Cs2CdGeS3O (P1)
functional: HSE06
remark: doubtful: the cell and its end members may not have kept one structure
energy of mixing ΔE_mix (reference states: Cs2CdGeO4 and Cs2CdGeS4, both in space group I-4): 5.361 meV per atom

Cs2CdGeSO3 (P1)
functional: r²SCAN
energy of mixing ΔE_mix (reference states: Cs2CdGeO4 and Cs2CdGeS4, both in space group I-4): 6.594 meV per atom

Cs2CdGeS2O2 (C2)
functional: PBEsol+D3(BJ)
remark: doubtful: it includes the strain energy of another functional's geometry
energy of mixing ΔE_mix (reference states: Cs2CdGeO4 and Cs2CdGeS4, both in space group I-4): 61.60 meV per atom